DFT results

Crystal	Case	Method	Remark	Result
a 5-atom Co cluster on TiN(111), with a full layer of O in the places of the next N	lowest form found, unreacted with the surface	r2SCAN+rVV10	this method missed its lab check; an idealized termination	binding energy per atom relative to isolated adatoms (positive = bound) 0.19 eV; E_(N−1) + E_1 − E_N (adsorbed clusters and isolated adatom) 0.42 eV; mean adsorption energy per atom relative to free atoms (positive = exothermic) 3.05 eV
gas-phase dissociation Si(CH2Ph)F3 → Si(CH2Ph)F2 + F	-	ωB97M-V//ωB97X-D3(BJ)	not checked against measurements	energy required to break the bond at T = 0 K 7.03 eV
adsorbed layer of P atoms on Co(0001)	0.85 nm² surface supercell	r2SCAN+rVV10//rev-vdW-DF2	not checked against measurements; its magnetic state may differ from rev-vdW-DF2's	adlayer formation energy per adsorbate at 4.7/nm², with gaseous PH3 and H2 as reference states -1.19 eV; adlayer formation energy per adsorbate at 7.1/nm², with gaseous PH3 and H2 as reference states -1.23 eV; adlayer formation energy per adsorbate at 9.4/nm², with gaseous PH3 and H2 as reference states -1.16 eV; adlayer formation energy per adsorbate at 10.6/nm², with gaseous PH3 and H2 as reference states -1.11 eV; adlayer formation energy per adsorbate at 11.8/nm², with gaseous PH3 and H2 as reference states -1.08 eV; adlayer formation energy per adsorbate at 14.1/nm², with gaseous PH3 and H2 as reference states -0.93 eV
reaction cyclo[CH2CH2CHCHCH]* → CpH* + H* on Si-terminated IrSi(011) (axes b < a < c)	-	harmonic transition-state theory on RPBE//rev-vdW-DF2	-	log10 of the forward rate constant in s⁻¹ at 200 °C 1.1; log10 of the forward rate constant in s⁻¹ at 300 °C 3.2; log10 of the forward rate constant in s⁻¹ at 400 °C 4.7; log10 k_b (s⁻¹ per site, unit coverages) at 300 °C 4.4
free pair of neutral chromium and palladium atoms	lowest-energy state found, with respect to the isolated atoms	scalar-relativistic Hartree-Fock	not checked against measurements	interaction potential at an internuclear distance of 0.25 Å 11237.3 eV; interaction potential at an internuclear distance of 0.3 Å 7276.3 eV; interaction potential at an internuclear distance of 0.35 Å 4885.6 eV; interaction potential at an internuclear distance of 0.4 Å 3409.7 eV; interaction potential at an internuclear distance of 0.45 Å 2446.4 eV; interaction potential at an internuclear distance of 0.5 Å 1803.3 eV
amorphous In-Ga oxide (In:Ga = 1:5)	Ga atom (bonded to 4 O; 3.94 Å from the defect) at an O vacancy (charge 0; the missing O was bonded to 1 In and 2 Ga; nearest metals In at 1.5 Å, Ga at 1.8 Å, Ga at 2.5 Å, Ga at 3.4 Å and Ga at 3.7 Å)	DFT-r2SCAN	such values missed their lab check; a learned potential made the glass	⁷¹Ga QCC (C_Q) 14.0 MHz; EFG asymmetry parameter η 0.71
α-cristobalite SiO2(101) surface with 4.9 single silanol groups per nm²	C atom (in C12H15Hf; bonded to 3 C and Hf; one of 2 alike) of the adsorbed product of the step O-Hf(MeCp)2(OMe)* → O-HfH(MeCp)2* + H2C=O (earlier: Hf(MeCp)2Me(OMe) binds at O-H and loses Me as CH4), adsorbed at an areal density of 0.61/nm²	r2SCAN ΔSCF on r2SCAN+rVV10 geometries	its lab check passed, but had no case like this; the product may have lower forms	E_B(C 1s) (adsorbate-free surface E_vac = 0, calibrated to one experimental line) 290.54 eV
H-covered 4H-SiC(000-1)	neutral S atom on C's site, 0.98 nm² cell	r2SCAN+rVV10	the dopant has lost some of that site's bonds	Hirshfeld charge of the S atom (in the top atomic layer) -0.12 e